Computed values

crystal  symmetry  case  theory  calculated band gap [eV]  experiment
LuBa₂SbO₆  Fm3̄m  -  HSE06 hybrid DFT  5.4  -
SnInAlSrO₆  R3  (112̄0) plane strained biaxially by +1%  optB88-vdW  2.8  -
AlInPSb  P222₁  -  PBEsol+D3(BJ)+SOC  0.2  -
CdAsSe₃  R3̄  -  r2SCAN+D3(BJ)  1.4  -
ordered Mg₀.₂Zn₀.₈Se  I4̄  -  r2SCAN0  3.6  -
Na2MgI4  I4/mmm  -  ωB97X  7.3  -
Nb2H  C2/m  -  HSEsol  0.0  -
CaO  Cmcm  -  HSE06 hybrid DFT  4.9  CaO (NaCl type, Fm-3m): band gap 7.0 eV (approximate value)
CuTiGe  P6̄2m  cell parameters taken from TiPdGe  HSE12+SOC  0.0  -
LiBaP  P63/mmc  -  HSE06 hybrid DFT  1.7  -
Mg₃CdS₃Se  Pmm2  -  WC  2.4  -
ZnMgLi₂Rb₂Se₄  C222  -  DD-PBE0  3.8  -